Calculated properties

According to r2SCAN+U, K3MgNi2F9 (space group P-3m1) has an E_f of -3.0 eV/atom. At the DFT-r2SCAN level, LaMn2B2 (space group I4/mmm) shows an E_f of -0.3 eV/atom. According to DFT-r2SCAN, Y3P2Se (space group Immm) has an E_f of -2.0 eV/atom. According to r2SCAN+rVV10, BaInSb (space group Cm) has an E_f of -0.9 eV/atom. At the r2SCAN+rVV10 level, C14H10O8 (space group C2/c) shows an E_f of -0.4 eV/atom. According to r2SCAN+rVV10, C16H24Cu3N2O22 (space group P-1) has an E_f of -0.7 eV/atom. At the DFT-r2SCAN level, Ag4F3 (space group Amm2) shows an E_f of -1.0 eV/atom. At the r2SCAN+rVV10 level, AuBr2 (space group P-1) shows an E_f of -0.2 eV/atom. According to DFT-r2SCAN, RhIr2Te6 (space group C2/m) has an E_f of -0.4 eV/atom. At the DFT-r2SCAN level, TiAg3Au12 (space group P4/mmm) shows an E_f of -0.1 eV/atom. At the r2SCAN+rVV10 level, SrAl2Po4 (space group Cccm) shows an E_f of -0.7 eV/atom. According to r2SCAN+U, Ca2FeWO6 (space group P1) has an E_f of -2.6 eV/atom.